crystal	space group	case	theory	remark	result
amorphous In-Zn mixed oxide with a molar In-to-Zn ratio of 2:1	-	O atom (bonded to 1 In and 3 Zn; to 1 In and 2 Zn without the defect; 3.22 Å from the defect) at interstitial H (charge -1; as H on metal; nearest metals Zn at 1.6 Å, Zn at 1.8 Å, Zn at 2.9 Å, In at 2.9 Å and In at 3.1 Å)	LAK on r²SCAN geometries	such values missed their lab check; a learned potential made the glass; usually not the lowest form at this charge	¹⁷O quadrupole coupling constant (C_Q) 2.08 MHz
missing Si atom near the Al₂O₃/4H-SiC(0001) interface	-	Si-terminated (0001) 4H-SiC/Al₂O₃ interface 1, site 5.9 Å from it on the 4H-SiC side, bonded to 4 C	HSE	one site in one model	net spin moment, q = -4 0.00 μB; shortest C-C distance across the vacancy in charge state -4 3.37 angstrom
Ge(111), with one H on each top Ge atom	-	ordered monolayer of the alkene C8H8 (Ge-H* + R-CH=CH2 → Ge-CH2CH2R*, R = phenyl), 3.61 molecules per nm², 2 per cell	rev-vdW-DF2	this kind of calculation missed its lab check; such changes were mostly too negative	change in work function after coating, taken as the vacuum-level step with band bending neglected -0.49 eV
amorphous In-Ga-Zn oxide (In:Ga:Zn = 3:1:1)	-	In atom (bonded to 6 O; 2.60 Å from the defect) at interstitial H (charge +1; as a hydroxyl; nearest metals In at 2.6 Å, Ga at 2.7 Å, In at 2.7 Å, In at 2.9 Å and In at 3.0 Å)	LAK on r²SCAN geometries	such values missed their lab check, which had only other elements; a learned potential made the glass	C_Q (e²qQ/h) of ¹¹⁵In -178 MHz
2H-MoS2 (P63/mmc) with Ti on 12.5% of the Mo sites (2.3×10²¹ cm⁻³)	-	bulk layered crystal, periodic array of neutral dopants, at the undoped r2SCAN+rVV10 lattice, no spin-orbit coupling	HSE06 on r²SCAN+rVV10 geometries	not checked against measurements	calculated bandgap of the undoped material 1.489 eV
rutile SnO₂	No. 136	Ga at the Sn position neighboring In at the Sn position, lowest-energy structure taken separately for each charge	HSE	the pair may not be bound; not checked against measurements	(1-/2-) defect level above the top of the valence band 1.35 eV; pressure dependence of the (-1/-2) level above EV, d(ET − EV)/dP 0 meV/GPa; rate of change with pressure of EC − ET for the (-1/-2) level 55 meV/GPa
the reaction Rh(EtCp)(cod)* → Rh(cyclo[C(CHCH3)CHCHCHCH])(cod)* + H* on Rh(100)	-	cod: 1,5-cyclooctadiene	harmonic transition-state theory on optB88-vdW//rev-vdW-DF2	the same calculation in rev-vdW-DF2 missed its lab check on barriers	log10 of the reactive sticking coefficient at 300 °C 0.0
Ni(CO)₂(PH₃)⁻ formation from gaseous Ni(CO)₃(PH₃) by electron-induced dipolar dissociation with loss of CO⁺	-	-	CCSD(T)//ωB97X-D3(BJ)	not checked against measurements; some of this molecule's thresholds have a large triples correction	thermodynamic threshold energy at 0 K 14.79 eV
a Ga vacancy near the interface of pseudomorphic In0.5Ga0.5As on InP(001)	-	8.1 Å into the In0.5Ga0.5As from interface 1, at a site bonded to 4 As, Fermi level at the VBM of In0.5Ga0.5As, against α-Ga	HSE	one site in one model; a broken-symmetry spin state; a hybrid's energy for a metal is a doubtful reference; not checked against measurements	formation energy, charge state -1 4.14 eV
Ru	No. 194	S atom adsorption on the (0001) surface, S adsorbed at the A-type step (close-packed, square microfacet) of unreconstructed (01-19), steps alternating A/B, terraces 10.5 Å wide on average, 8.1 Å of step per S, coordinated to 2 Ru at the step foot, 2 at the step edge and 1 on the terrace	GGA-PBEsol	not checked against measurements	relative energy ΔE with respect to the most favorable terrace site -0.33 eV
α-quartz SiO2(0001) with 9.7 geminal silanols per nm², after adding 5.6 HCl per nm²	-	one impact of a neutral 25 eV Ar atom, incident along the normal, on a line that passes 1.41 Å from Cl 2.6 Å above the top and 1.92 Å from H 2.7 Å above the top, slab at 0 K	r²SCAN molecular dynamics	the total energy wasn't well conserved; one trajectory, not a mean	max. recoil KE of any Si slab atom 0.76 eV; max. recoil KE of any O slab atom 2.29 eV; max. recoil KE of any H slab atom 0.55 eV; max. recoil KE of any Cl slab atom 7.68 eV
subsurface interstitial N under the Al-terminated γ-TiAl(110) surface	-	indices of the four-atom cell, the most weakly bound atom of an adsorbed layer of 4.4 N atoms/nm² (3 per cell), with the others left on the surface, most stable site up to 2.15 Å deep	RPBE on rescaled rev-vdW-DF2 geometries	the same calculation in rev-vdW-DF2 missed its lab check on pure metals	energy relative to the adsorbed state N* -0.77 eV
GaN(10-10):NH₂,H (one NH₂ per top Ga, one H per top N) with 2.0 NH₂ nm⁻² → F	-	lateral cell area of 0.99 nm²	r²SCAN+rVV10	from a provisional projection	mean ICOHP of the intact Ga–N back bonds before modification, for surface Ga bonded to 1 F of the added atoms -5.46 eV; mean ICOHP per intact Ga–N back bond in the modified surface, surface Ga carrying 1 added F -5.78 eV
amorphous Ga-Zn mixed oxide with a molar Ga-to-Zn ratio of 1:2	-	Zn atom (neighbours O at 1.90, 1.95, 2.01 and 2.11 Å; nearest metal Zn at 3.18 Å; 3.47 Å from the defect) at interstitial H (charge +1; as a hydroxyl; nearest metals Ga at 2.5 Å, Zn at 2.5 Å, Zn at 2.8 Å, Ga at 3.0 Å and Zn at 3.3 Å)	LAK ΔSCF on r²SCAN geometries	not checked against measurements; a learned potential made the glass; includes a lasting rearrangement of the glass; without the cell's charged background, about 0.2 eV higher per unit of positive charge	ΔBE(Zn 2p) relative to the Zn mean in the defect-free film -0.16 eV
freestanding (001)-oriented tetragonal HfO₂ (P42/nmc) thin film with a thickness of 2 cation layers	-	top and bottom surfaces each with 2 H₂O added per 25 Å², Miller indices of the 3.6 × 3.6 × 5.2 Å cell	r²SCAN+rVV10	not checked against measurements; it may have no barrier to the lower form; sensitive to the arrangement of H; only metastable	⟨M–O⟩ bond length of 4-coordinated O at the higher-vacuum-level termination 2.20 angstrom; average net Bader charge of O with 4 cation neighbors at the face with the higher E_vac -1.32 e; mean d(cation–OH) for OH bonded to 2 cations on the face with higher E_vac 2.19 angstrom; mean q_Bader of OH bound to 2 cations (face with higher E_vac) -0.68 e
amorphous In-Ga mixed oxide with a molar In-to-Ga ratio of 1:2	-	In atom (neighbours O at 2.06, 2.09, 2.09, 2.18, 2.40 and 2.53 Å; nearest metal Ga at 2.95 Å; 2.69 Å from the defect) at interstitial H (charge +1; as a hydroxyl; nearest metals Ga at 2.5 Å, In at 2.6 Å, Ga at 2.6 Å, In at 2.7 Å and In at 2.9 Å)	LAK on r²SCAN geometries	such values missed their lab check, which had only other elements; a learned potential made the glass	C_Q (e²qQ/h) of ¹¹⁵In 422 MHz; asymmetry parameter η of the electric field gradient tensor 0.26
bare Mo(110)	-	O atom (bonded to C and Si, and to Mo of the surface; one of 2 alike) of intact adsorbed (3-aminopropyl)triethoxysilane, coverage 0.65 per nm²	r²SCAN on r²SCAN+rVV10 geometries	-	ground-state q_Bader(O) -1.41 e; Bader atomic charge q(O) in the core-hole final state, hole charge counted -0.86 e; Bader electrons gained by the adsorbate upon core-hole creation (overestimates the charge transfer) 0.52; spread of initial-state O 1s binding-energy shifts over like sites (maximum minus minimum) 0.09 eV
free-standing Hf₀.₅Zr₀.₅O₂ slab (parent phase: polar orthorhombic Pca21, orientation: (101), cation layers: 8)	-	P ∥ c, alt. Hf/Zr planes, 1×2 cell, 1 O²⁻ per 74 Å² relocated from (−) face to (+) face	r²SCAN on r²SCAN+rVV10 geometries	not checked against measurements	E_surf (mean of both faces) 1.8 J m-2; E − E(bulk monoclinic P21/c) 574.6 meV per cation; E(parent bulk) − E(monoclinic P21/c bulk) 54.6 meV per cation; vacuum level (VL) offset of the +P face with respect to the −P face 0.69 eV
clean W(110) surface after addition of 3.5 Cl/nm²	-	recoil ejection of WCl from the surface, collective kick of the WCl unit (shared ligands in) along the surface normal, outward, 10 W–W and 2 Cl–W bonds to the surface, W at −1.91 Å relative to the highest atom, 0.85 nm² cell, 0 K, one 12.74 eV trajectory	r²SCAN molecular dynamics	-	strongest force attracting the WCl species back towards the surface 4.76 eV/Å; vertical displacement of WCl at maximum force 1.74 angstrom; ejection angle from the surface normal as the WCl clears the surface 10 °; lateral center-of-mass kinetic energy of WCl upon detachment from the surface 0.02 eV; kinetic energy of the WCl group about its centre of mass as it comes free 0.81 eV; kinetic energy of the substrate when the WCl group clears the surface 0.67 eV
the gas-phase protolysis Ta(CH3O)3Cl2 + CH3OH → Ta(CH3O)4Cl + HCl	-	-	transition-state theory with Eckart tunneling on r²SCAN-D4//ωB97X-D3(BJ)	the same calculation in ωB97M-V missed its lab check on rates; overstated, as the saddle lies below the reactants	log10 k_HPL at 100 °C (k in cm³/molecule/s) -12.8; log10 k_HPL at 200 °C (k in cm³/molecule/s) -13.2; log10 k_HPL at 300 °C (k in cm³/molecule/s) -13.4; log10 k_HPL at 400 °C (k in cm³/molecule/s) -13.5
bixbyite In₂O₃	-	Sn at the In position neighboring the O vacancy, 6-fold O-coordinated In site, mean distance 2.19 Å, total magnetic moment 0 μB for q = +3 and 1 μB for q = +2	HSE	one charge is never the lowest (negative U); the pair isn't bound at some charges	(3+/2+) defect level above the top of the valence band 2.20 eV; (3+/2+) defect level below the bottom of the conduction band 0.41 eV
H₃PO₄ attack on cluster-modeled low-k organosilicate (Si(CH₃)(OH)₂-OSiH₃) in water with Si-O bond rupture	-	explicit solvation by 6 further H2O, 1 mol dm⁻³ etchant, by an associative mechanism	ωB97M-V/C-PCM//B3LYP-D4	this method missed its lab check; a structure keeps a stray imaginary mode	Gibbs free energy of the intermediate (adduct) relative to the separated reactants at 25 °C 70.4 kJ mol⁻¹
elementary step Mo(NH)(CO)₄* → Mo(NH)(CO)₃* + CO* on the Mo/N termination of β-Mo₂N(001)	-	-	harmonic transition-state theory on r²SCAN+rVV10//rev-vdW-DF2	the same calculation in rev-vdW-DF2 missed its lab check on barriers; an earlier saddle may be higher	lg(k_fwd/s⁻¹) at 200 °C 12.4; lg(k_fwd/s⁻¹) at 300 °C 12.4; lg(k_fwd/s⁻¹) at 400 °C 12.4; log₁₀(k_−1/s⁻¹), reverse step, per site with θ = 1 for each reacting adsorbate, T = 300 °C 8.7
bare Ir(111)	-	band of the rock of CH3 bonded to C (mixed with the bend of CH bonded to two C and Ru; 2 modes per cell) at the reacting site after the step Ru(EtCp)2 → C14H17Ru* + H* (Ru(EtCp)2 dissociates at a C-H bond of an ethyl's CH3), 1.0 nm² cell	r²SCAN+rVV10	such values missed their lab check in r2SCAN+rVV10; the product may have lower forms	intensity-weighted mean harmonic frequency 1066 cm⁻¹
α-Al₂O₃	No. 167	Ca at the Al position neighboring Ca at the Al position, charge -1, spin 1/2, about C1 symmetry, nucleus: O with 3 Al at 1.85 to 1.96 Å and 1 Ca at 2.40 Å, 2.2 Å from the atom with the most spin	HSE	-	a_iso(¹⁷O) -60.4 MHz; ¹⁷O dipolar hyperfine coupling T (A∥ = a_iso + 2T) -70.2 MHz; quadrupolar coupling constant χ of oxygen-17 -6.60 MHz; ηQ 0.35; Voronoi spin population of the atom 0.425 electrons; Ns↑ − Ns↓ in the atom's PAW sphere 0.010 electrons
tungsten-doped cubic SrTiO₃ (space group Pm-3m), 12.5% Ti-site substitution, 2.1×10²¹ cm⁻³	-	non-SOC calculation, ordered array of neutral impurities, host at its undoped r2SCAN lattice constants	LAK on r²SCAN geometries	not checked against measurements	electron–dopant scattering potential (rms matrix element × cell volume) for states 0.80 Å⁻¹ apart and 0.09 eV from the band edge 86 eV Å³
product-side complex on the gas-phase ligand-exchange pathway from Ti(CH₃)Cl₃ + Al(C₂H₅)₃ to Ti(C₂H₅)(CH₃)Cl₂ + Al(C₂H₅)₂Cl	-	singlet state	PBE0-D3(BJ)//ωB97X-D3(BJ)	not checked against measurements	H_rel (298 K, separated reactants as zero) -93.2 kJ mol⁻¹
amorphous In-Ga mixed oxide with a molar In-to-Ga ratio of 3:1	-	O atom (bonded to 2 In and 2 Ga at 1.91 to 2.24 Å), defect-free quenched configuration #5	LAK on r²SCAN geometries	such values missed their lab check; a learned potential made the glass	¹⁷O quadrupole coupling constant (C_Q) -3.10 MHz
gaseous AuCl	-	name: gold monochloride	ωB97M-V//ωB97X-D3(BJ)	-	EA (adiabatic) 2.02 eV
a-InGaZnO₄	-	O atom (bonded to 1 In and 2 Zn; 2.97 Å from the defect) at an O vacancy with one H 2.2 Å away (charge -1; as H on metal; the missing O was bonded to 1 In, 1 Ga and 1 Zn; the metals nearest to the vacant site are In at 1.6 Å, Ga at 1.7 Å, Zn at 2.5 Å, Zn at 2.7 Å and Ga at 3.7 Å)	r²SCAN	such values missed their lab check; a learned potential made the glass; metals trap two of the electrons, and in HSE06 such forms are almost never as stable as charge +1; the sign means little, as η is near 1	¹⁷O quadrupole coupling constant (C_Q) 4.70 MHz; asymmetry parameter η of the electric field gradient tensor 0.91
ZrAl intermetallic	No. 63	interstitial C neighboring the Al vacancy, in a hole beside the vacant site	r²SCAN	-	relaxation volume V_rel calculated with a supercell of 192 lattice sites -1.1 Å3; minimum interatomic distance between the defect atom and Al 2.10 angstrom; offset of the C atom from the centre of the vacant lattice site 2.16 angstrom
reaction Cu(P(CH3)3)(Cp)* → Cu(Cp)* + P(CH3)3* on Al-terminated θ-CuAl2(001) precovered with 2.7 CH3CH(CH2)CH3 per nm²	-	simulation cell of 1.83 nm² in the surface plane	harmonic transition-state theory on RPBE//rev-vdW-DF2	the surface itself rearranges; a bond is so stretched that an adsorbate may be little more than its pieces; the layer rearranges into a higher form than its reference, and a lower one may exist; the search may have missed a lower arrangement of the layer; may be too fast, as any rise to the separated fragments isn't counted; the reactant is unbound in this method, so this means little	lg(k_fwd/s⁻¹) at 200 °C 8.0; lg(k_fwd/s⁻¹) at 300 °C 8.8; lg(k_fwd/s⁻¹) at 400 °C 9.4